CH3Br/Mo(110) adsorption system by optB88-vdW//rev-vdW-DF2 (remark: the same calculation in rev-vdW-DF2 missed its lab check) → adsorption energy (negative if bound) -0.93 eV, formation energy (against CH4(g), HBr(g) and H2(g)) -0.20 eV
CH3CH(CH3)OH/Cu(111) adsorption system by r2SCAN+rVV10//rev-vdW-DF2 (remark: the same calculation in rev-vdW-DF2 missed its lab check) → adsorption energy (negative if bound) -0.72 eV, formation energy (against CH4(g), H2O(g) and H2(g)) 1.65 eV